K3Sr2UO6 (C2/m); r2SCAN+U shifted to the HSE06 gap; long-wavelength index of refraction 1.78; ε_inf 3.18; refractive index n (λ = 589 nm) 1.81; Δn (long-wavelength limit) 0.047; double refraction for 589 nm light 0.051; Abbe number 39